Formula, Space group, Method, Result
Sr2ZnN2 (strontium zinc nitride), I4/mmm, r2SCAN meta-GGA, mean Bader charge (Sr) 1.46 e; mean Bader charge (Zn) 0.52 e; mean Bader charge (N) -1.72 e
C3H3Cu3I3N3, Pnma, r²SCAN+rVV10 shifted to the HSE06 gap, calculated onset above band gap 0.13 eV; onset of direct absorption at 10 per μm 2.32 eV; direct absorption at 589 nm 0.67 per μm; efficiency of an ideal solar cell 0.5 μm thick by direct absorption 19.2 %
CaV3O5, P21/m, r2SCAN meta-GGA, Neel temperature 368 K; mean field temperature 544 K; Curie Weiss temperature -349 K; magnon bandwidth 145 meV; fastest magnon speed 33 km/s; slowest magnon speed 25 km/s
Ca(VO)2(PO4)2·4H2O, P1, r²SCAN+U, elastic constant (C11) 200 GPa; elastic constant (C12) 33.9 GPa; elastic constant (C13) 49.1 GPa; elastic constant (C22) 209 GPa; elastic constant (C23) 40.7 GPa; elastic constant (C33) 110 GPa